Simulation summary

MnRhAs2 (Pmc21), (001) surface, ending in As over As | r2SCAN | work function: 5.23 eV
(011)-oriented TiFe6Al6 surface (Immm), top layer 2 Fe, then 2 Al and, on the other side, top layer 2 Al, then Fe | r2SCAN | mean surface energy: 2.19 J/m² | mean tensile surface stress averaged over directions: 1.6 N/m
Pb2B2O5 (P1), oxygen vacancy (VO), position 1a, x/a = 0.9, y/b = 0.43, z/c = 0.41 | DD-RSH-CAM (remark: further charges may be stable) | transition level above valence band (+2/0): 3.03 eV | transition level below conduction band (+2/0): 1.68 eV | transition level above valence band (0/-2): 4.06 eV | transition level below conduction band (0/-2): 0.66 eV
Sr2(CN2)Cl2 (C2/m), nitrogen vacancy (VN) | r²SCAN with HSE06 band edges | zero phonon line (hole capture at charge 0): 4.09 eV | relaxation energy (hole capture at charge 0): 1.07 eV | mean phonon energy (hole capture at charge 0): 100 meV | classical barrier to nonradiative capture (hole capture at charge 0): 2.12 eV | emission peak if radiative (hole capture at charge 0): 3.02 eV | emission width at 300 K (hole capture at charge 0): 0.79 eV
(11-20)-oriented Ba3Cr2MoO9 surface (P6_3/mmc), top layer 2 O, then O | r²SCAN+U | surface energy: 1.17 J/m2
LaxSc1−xVO4 (x = 0.75) (I4_1/amd), random alloy | r2SCAN | mean nearest neighbour distances (La–O): 2.50 Å | mean nearest neighbour distances (Sc–O): 2.31 Å
(010)-oriented SrMg9Ga3 surface (C2/m), top layer SrMgGa, then 2 Mg | r2SCAN | work function: 3.01 eV
(100)-oriented RuGa3 surface (P4_2/mnm), top layer 2 Ga, then RuGa2, from the bulk band edges | r2SCAN | ionization energy: 4.48 eV
Sr2MgTeO6 (C2/m), tellurium vacancy (VTe) | r²SCAN with HSE06 band edges | zero phonon line (hole capture at charge +1): 2.30 eV | relaxation energy (hole capture at charge +1): 1.93 eV | mean phonon energy (hole capture at charge +1): 32 meV | lower bound on the Huang Rhys factor (hole capture at charge +1): 59.9 | classical barrier to nonradiative capture (hole capture at charge +1): 0.02 eV
8H-ZnS, fluorine on the sulfur site (FS), 2b site (1/3, 2/3, 0.84) | r²SCAN with HSE06 band edges (remark: further charges may be stable) | transition level above valence band (+1/-1): 2.55 eV | transition level below conduction band (+1/-1): 0.84 eV
SrCaO2 (I4_1/amd), calcium vacancy (VCa) | r²SCAN with HSE06 band edges | transition level above valence band (-1/-2): 1.31 eV | transition level below conduction band (-1/-2): 3.70 eV
Fe2Al3Si (Fd-3m), (110) surface, ending in Fe2Al2Si over Fe and, on the other side, ending in Fe over 2 Al | r2SCAN | mean surface energy: 1.70 J/m² | mean tensile surface stress averaged over directions: 1.6 N/m
ZnGaON (Pca21), (110) surface, ending in ZnO over GaN, from the bulk band edges | HSE06 | ionization energy: 6.58 eV
C18H10FeN6Ni (Pnnm) | r²SCAN+rVV10 | calculated layer band gap: 1.82 eV | calculated layer least direct gap: 1.89 eV
Sr3B2S6 (C2/c), interstitial hydrogen atom (H_i) | r²SCAN with HSE06 band edges | transition level above valence band (+1/-1): 1.43 eV | transition level below conduction band (+1/-1): 1.87 eV
CaCuAs (P63/mmc), interstitial Ca, in the growth that favours it most | r²SCAN with HSE06 band edges (remark: further charges may be stable) | formation energy with Fermi level at valence band top (charge +2): 4.58 eV | formation energy with Fermi level at valence band top (charge +1): 4.81 eV | formation energy with Fermi level at valence band top (charge 0): 5.27 eV